Simulation summary

LaRh6Ga12 (R-3m) / r2SCAN / DOS at the Fermi level 0.26 per eV per atom
C$_{8}$H$_{2}$Ni$_{2}$O$_{6}$ (R$\bar{3}$, no. 148) / r²SCAN+rVV10 / average QTAIM atomic volume of Ni 10.8 Å^3 / average QTAIM atomic volume of H 5.8 Å^3 / average QTAIM atomic volume of C 9.0 Å^3 / average QTAIM atomic volume of O 14.1 Å^3
Ti$_{2}$NbP (Cmcm, no. 63) / r2SCAN / PDOS(E$_{F}$) of titanium 3d orbitals per eV per atom of Ti 0.85 / PDOS(E$_{F}$) of niobium 4d orbitals per eV per atom of Nb 0.53 / PDOS(E$_{F}$) of phosphorus 3p orbitals per eV per atom of P 0.039
K$_{3}$SnF$_{9}$ (C2/c, no. 15) / r2SCAN / average volume per atom 17 A^3/atom